compound; system; theory; remark; result
clean (10-10)-oriented AlN surface; "surface N atom (bonded to 3 Al, and to B of the adsorbate; 0.1 Å above the adsorbate-free surface's top heavy atom) beside reacted BF3 (split into BF2 (on Al and N) and F (on Al)), coverage 1.08 × 10¹⁴ cm⁻²"; PBEsol ΔSCF on r²SCAN+rVV10 geometries; "its lab check passed, but had no case like this; other products may be lower"; "N 1s core-level binding energy (CLBE, from the surface's pre-adsorption vacuum level, aligned to one measured peak) 402.99 eV; N 1s binding energy shift relative to the substrate peak 1.63 eV"
pristine β-Si₃N₄(0001); "surface N atom (bonded to 2 Si, and to C of the adsorbate; 0.2 Å below the adsorbate-free surface's top heavy atom) beside reacted dicobalt hexacarbonyl tert-butylacetylene (split into C12H9Co2O6 (on N and Si) and H (on N)), coverage 0.67 × 10¹⁴ cm⁻²"; HSE06 ΔSCF on r²SCAN+rVV10 geometries; "its lab check passed, but had no case like this; the surface is metastable, as it has a lower form; other products may be lower"; "N 1s core-level binding energy (CLBE, from the surface's pre-adsorption vacuum level, aligned to one measured peak) 404.04 eV; N 1s binding energy shift relative to the substrate peak 1.38 eV"
bare (-111) surface of monoclinic ZrO₂; "N atom (bonded to 2 C and Zr, and to Zr of the surface; one of 2 alike) of intact adsorbed Zr(NMe2)4, coverage 0.75 × 10¹⁴ cm⁻²"; r²SCAN ΔSCF on r²SCAN+rVV10 geometries; "its lab check passed, but had no case like this; at best metastable, as a reacted form is lower"; N 1s core-level binding energy (CLBE, from the surface's pre-adsorption vacuum level, aligned to one measured peak) 402.62 eV
fully NH-covered TiN(111), with NH on the N sites that continue the bulk lattice; "surface N atom (bonded to H and 3 Ti, and to Zr of the adsorbate; donating an H bond to Cl; 0.1 Å above the adsorbate-free surface's top heavy atom; one of 3 alike) beside intact adsorbed ZrCl4, coverage 1.08 × 10¹⁴ cm⁻²"; PBEsol ΔSCF on r²SCAN+rVV10 geometries; "its lab check passed, but had no case like this; an idealized termination"; "BE(N 1s) relative to the Fermi edge with single-line experimental calibration 396.97 eV; N 1s binding energy shift relative to the substrate peak -0.47 eV"
a-HfO₂ (6.7 OH/nm²); N atom (bonded to 2 H and C, and to Hf of the surface) of intact adsorbed tBuNH2, coverage 0.84 × 10¹⁴ cm⁻²; r²SCAN ΔSCF on r²SCAN+rVV10 geometries; "its lab check passed, but had no case like this; one small patch, and a learned potential made the glass"; N 1s core-level binding energy (CLBE, from the surface's pre-adsorption vacuum level, aligned to one measured peak) 404.19 eV
bare (010) surface of NiSi (space group Pnma, b < a and b < c); N atom (bonded to 2 C and Ta, and to Si of the surface) of intact adsorbed Ta(NtBu)(NEt2)3, coverage 0.44 × 10¹⁴ cm⁻²; PBEsol ΔSCF on r²SCAN+rVV10 geometries; "its lab check passed, but had no case like this; the thin slab distorts; the surface is metastable, as it has a lower form"; BE(N 1s) relative to the Fermi edge with single-line experimental calibration 399.39 eV
bare Mo(110); N atom (bonded to 2 C and Si, and to Mo of the surface) of intact adsorbed SiH3(NEt2), coverage 0.89 per nm²; r²SCAN ΔSCF on r²SCAN+rVV10 geometries; "its lab check passed, but had no case like this; at best metastable, as a reacted form is lower"; BE(N 1s) relative to the Fermi edge with single-line experimental calibration 398.67 eV
1 ML H(fcc)/Ru(0001); N atom (bonded to 2 C and Al) of intact adsorbed Al(NMe2)3, coverage 0.99 × 10¹⁴ cm⁻²; PBEsol ΔSCF on r²SCAN+rVV10 geometries; "its lab check passed, but had no case like this; a bond of the surface opens; the hole is probably overscreened in this small cell"; BE(N 1s) relative to the Fermi edge with single-line experimental calibration 397.48 eV